According to RPBE ΔSCF on r2SCAN+rVV10 geometries, a surface Al atom (bonded to 6 Ru and 4 Al, and to Cl and Mo of the adsorbate; 0.2 Å below the adsorbate-free surface's top heavy atom) beside intact adsorbed MoO2Cl2 on bare RuAl(110) (coverage 1.00 per nm²) (remark: its lab check passed, but had no case like this; partly dissociated, with a bond stretched by over 18%; at best metastable, as a reacted form is lower) has a core-level Al 2p3/2 binding-energy shift (relative to the substrate's own line) of 0.57 eV.
At the r2SCAN ΔSCF on r2SCAN+rVV10 geometries level, a surface Al atom (bonded to 3 O, and to C of the adsorbate; 0.3 Å above the adsorbate-free surface's top heavy atom) beside intact adsorbed Pt(MeCp)Me3 on pristine (0001) facet of α-phase Al2O3 (coverage 0.73 per nm²) (remark: its lab check passed, but had no case like this) shows a core-level Al 2p3/2 binding-energy shift (relative to the substrate's own line) of -0.55 eV, an initial-state part of the Al 2p3/2 shift (relative to the substrate's own line) of -0.48 eV and a final-state (screening) part of the Al 2p3/2 shift (relative to the substrate's own line) of -0.07 eV.